Relaxed structures from a DFT study of these cases:
- interstitial Cl in AuAl2 (Fm-3m)
- a neutral Al vacancy in AuAl2 (Fm-3m)
- Cl trapped at a vacancy of Al in AuAl2 (Fm-3m)
- a neutral Au vacancy in AuAl2 (Fm-3m)
- Cl trapped at a vacancy of Au in AuAl2 (Fm-3m)
- Cl migration by the interstitial mechanism in AuAl2 (Fm-3m)

They can include metastable forms, forms that only their symmetry keeps from distorting, and reference structures, such as a clean host or a free molecule. Many lattices were held, and may come from another functional. Learned potentials proposed many of the starting structures, and made any amorphous part.

A supercell (64 Al, 32 Au and 1 Cl atoms), relaxed in r2SCAN:
97
Lattice="0 -12.0103 0 -12.0103 0 0 0 0 -12.0103" pbc="T T T"
Al -7.431 -10.478 -10.48
Al -4.534 -10.5 -10.502
Al -10.493 -7.472 -10.505
Al -7.473 -7.485 -10.47
Al -4.511 -7.482 -10.504
Al -1.5 -7.47 -10.52
Al -10.493 -4.539 -10.505
Al -7.473 -4.526 -10.47
Al -4.511 -4.529 -10.505
Al -1.5 -4.541 -10.52
Al -7.431 -1.533 -10.48
Al -4.534 -1.511 -10.502
Al -10.317 -10.298 -10.299
Al -1.727 -10.321 -10.323
Al -10.319 -1.712 -10.301
Al -1.726 -1.69 -10.323
Au -5.974 -8.984 -8.986
Au -0.009 -9.025 -9.028
Au -9.005 -6.005 -8.998
Au -2.987 -6.005 -9.004
Au -5.974 -3.026 -8.987
Au -0.009 -2.986 -9.027
Au -3.034 -0.001 -8.976
Au -8.935 -0.001 -8.932
Al -10.493 -10.503 -7.475
Al -7.474 -10.467 -7.488
Al -4.51 -10.503 -7.485
Al -1.499 -10.517 -7.472
Al -10.511 -7.509 -7.511
Al -7.502 -7.498 -7.5
Al -4.486 -7.495 -7.497
Al -1.483 -7.504 -7.506
Al -10.511 -4.502 -7.511
Al -7.502 -4.513 -7.501
Al -4.486 -4.516 -7.497
Al -1.483 -4.508 -7.506
Al -10.493 -1.508 -7.475
Al -7.474 -1.544 -7.488
Al -4.51 -1.508 -7.485
Al -1.499 -1.494 -7.472
Au -9.005 -8.996 -6.008
Au -2.987 -9.002 -6.008
Au -11.998 -6.006 -6.008
Au -5.997 -6.005 -6.008
Au -9.005 -3.015 -6.008
Au -2.987 -3.009 -6.008
Au -11.996 0 -6.008
Au -6.021 0 -6.008
Al -10.494 -10.503 -4.543
Al -7.474 -10.468 -4.528
Al -4.511 -10.502 -4.532
Al -1.5 -10.517 -4.542
Al -10.511 -7.509 -4.504
Al -7.503 -7.498 -4.515
Al -4.486 -7.495 -4.518
Al -1.483 -7.504 -4.51
Al -10.511 -4.502 -4.504
Al -7.503 -4.513 -4.515
Al -4.486 -4.516 -4.518
Al -1.483 -4.507 -4.51
Al -10.494 -1.508 -4.543
Al -7.474 -1.544 -4.528
Al -4.512 -1.509 -4.532
Al -1.5 -1.494 -4.543
Au -8.935 -0.001 -3.083
Au -5.975 -8.984 -3.029
Au -0.01 -9.025 -2.988
Au -9.006 -6.005 -3.018
Au -2.987 -6.006 -3.012
Au -5.975 -3.026 -3.029
Au -0.01 -2.986 -2.988
Au -3.037 -0.001 -3.042
Al -10.313 -10.293 -1.72
Al -1.726 -10.324 -1.689
Al -10.315 -1.717 -1.718
Al -1.726 -1.688 -1.691
Al -7.431 -10.478 -1.535
Al -4.534 -10.5 -1.514
Al -10.494 -7.471 -1.51
Al -7.474 -7.485 -1.546
Al -4.511 -7.482 -1.511
Al -1.5 -7.471 -1.496
Al -10.494 -4.54 -1.51
Al -7.474 -4.526 -1.546
Al -4.511 -4.529 -1.511
Al -1.5 -4.541 -1.496
Al -7.431 -1.533 -1.535
Al -4.534 -1.511 -1.514
Cl -0.855 -12.004 -0.015
Au -3.036 -8.972 -0.003
Au -8.935 -8.93 -0.002
Au -11.997 -6.006 -0.003
Au -6.021 -6.005 -0.003
Au -8.935 -3.081 -0.002
Au -3.035 -3.038 -0.003
Au -9.672 0 -0.006
Au -5.984 0 -0.002
